Calculated properties

At the r²SCAN+rVV10 level, the PrNi2Sn2(116) surface [I4/mmm] (non-spin-polarized) shows an electron work function of 4.0 eV.
At the AMSET without the carriers' screening of phonons (r²SCAN's bands fitted to HSE06's, with spin-orbit coupling) level, ordered CuGa0.5Al0.5S2 [I-4] shows a μ_p at 600 K from AMSET of 13 cm²/(V s), a maximum p-type power factor at 600 K from AMSET of 19.3 μW/(cm K²), a Seebeck coefficient calculated with AMSET at 600 K and a hole concentration of 10¹⁹ cm⁻³ of 479 μV K⁻¹, a ZT_max (p-type, T = 600 K, κ_ph assumed) of 0.66, an AMSET-calculated p-type mobility at 600 K along the axis with the second-highest mobility of 12 cm²/(V s) and a Fröhlich scattering rate for holes in the pristine material at 600 K of 113.8 per ps.
At the r²SCAN, with HSE06's ε∞ level, Zn2InCr3S8 [R-3m] shows a max. Gamma-point phonon frequency (incl. LO/TO splitting) of 387 cm⁻¹ and a highest principal index of refraction of 2.69.
According to r²SCAN, Mg2Pd3Au [P4/mmm] has a spin polarization of the current (negative for minority spin) of 0.00 %, a ħω_p (minimum over directions) of 4.54 eV, a largest principal value of the plasma frequency tensor of 5.71 eV, a resistivity–mean free path product of 14.4 10⁻¹⁶ Ω m², a ρ × λ (best axis) of 12.4 10⁻¹⁶ Ω m² and a ρλ figure of merit along the least favorable axis of 21.0 10⁻¹⁶ Ω m².
At the r²SCAN level, Cd4BeSe5 [I-4] shows an atomic volume of 26 Å³ per atom.
At the r²SCAN level, CoPd2F9 [P-3] shows a modulus of rigidity of 31 GPa and an elastic modulus of 74 GPa.
At the r²SCAN level, Ta2NiB2 [Immm] shows a mean interband contribution to Im ε between 800 and 2500 nm of 32.2, an average C_abs/V of a small sphere in water (λ = 700–1350 nm) of 5.5 μm² per μm³ and an average C_abs/V of a small sphere in water (λ = 400–700 nm) of 13.6 μm² per μm³.
At the r²SCAN+rVV10 level, barium trisulfide [Aea2] shows an incompressibility of 32 GPa.
According to r²SCAN, the CaBe2As2(0001) surface [P-3m1] has a surface energy of 0.6 J/m^2.
At the r²SCAN+rVV10 level, Ca2AsI [R-3m] shows a modulus of rigidity of 23 GPa and an elastic modulus of 57 GPa.
According to r²SCAN+rVV10, ordered Mg0.2Cd0.8S [I-4] has a computed min. direct gap of 1.97 eV.
At the r²SCAN, from the optical spectrum level, GeVO2 [R-3m] shows an intraband plasma frequency of 5.33 eV.
According to Boltzmann equation in r²SCAN, with Cd's mass set to 65.4, Mg2HgCdS4 [I-42m] (temperature: 300, mass of: Cd, mass: 65.4) has a Tr(κ_ph)/3 at T = 300 K from the phonon Boltzmann equation at the r2SCAN level, with one atomic species assigned a different mass of 3.56 W/(m·K), a largest principal value of the r2SCAN BTE lattice thermal conductivity tensor at 300 K with the mass of one element artificially altered of 4.26 W/(m·K), a lattice thermal conductivity along the least conductive direction at 300 K (BTE, r2SCAN, one element's atomic mass modified) of 2.17 W/(m·K), a κ_lat anisotropy ratio (max/min) at 300 K from the r2SCAN phonon BTE with mass substitution on a single element of 1.96, a r2SCAN BTE isotope-pure κ_ph at T = 300 K, averaged over directions, with one element assigned a different mass of 3.61 W/(m·K) and a mean phonon Γ/ω at 300 K (r2SCAN BTE, atomic mass of one species altered) of 2.30 %.
At the r²SCAN+rVV10 level, HgInPSe [R3m] shows a net magnetization of 0.0 μB per atom.
At the r²SCAN+DMFT at 600 K with a fixed double counting level, Mn13Fe3 [Amm2] shows a change in resistivity ρ on lowering the assumed scattering rate from Γ to Γ/10 of 4 %, a DMFT-calculated S²/ρ in the PM phase at 600 K of 0.1 μW/(cm K²) and a paramagnetic DMFT electronic thermal conductivity at 600 K of 13.3 W/(m·K).
At the r²SCAN level, BaCd4Ge2 [Cmmm] shows a modulus of rigidity of 25 GPa and an elastic modulus of 66 GPa.
At the r²SCAN level, YInSe3 [Cmc21] shows an e-ph coupling parameter for 0.05 excess electrons per atom using the r²SCAN functional of 0.64, a logarithmic average phonon frequency ω_log at a doping of 0.05 electrons per atom in r2SCAN of 8.4 meV, a superconducting T_c from an anisotropic r2SCAN calculation with 0.05 extra electrons/atom of 2.5 K and a T_c at 0.05 e/atom electron doping (r2SCAN) of 2.4 K.
According to anisotropic Eliashberg theory in r²SCAN, Y2NiAlGe5 [Amm2] has an anisotropic Eliashberg T_c (r2SCAN, with any spin-orbit correction) of 3.2 K.
At the HSE level, CdGa4P4S [R3m] shows an atomic volume of 21 Å³ per atom.
According to r²SCAN+rVV10, from the Fermi surface, Cs2HgAsBr6 [Fm-3m] has a mean plasma frequency of 2.76 eV.
At the r²SCAN level, PdAuPb4 [P4/nbm] shows an atomic volume of 25 Å³ per atom.
At the r²SCAN level, AgHg2AlS4 [I-4] shows a maximum directional lattice thermal conductivity at 300 K from the Boltzmann transport equation with r2SCAN of 0.48 W/(m·K).
At the r²SCAN with the coupling to phonons level, Nd2Zn2Ga3 [Cmcm] (spin-orbit: if heavy) shows a linear specific heat coefficient γ_el (r2SCAN, incl. any SOC correction) of 12.12 mJ/(mol K²).
According to HSE, Sc6TeO12 [R-3] has a computed min. direct gap of 5.47 eV and a computed E_g (with SOC) of 5.47 eV.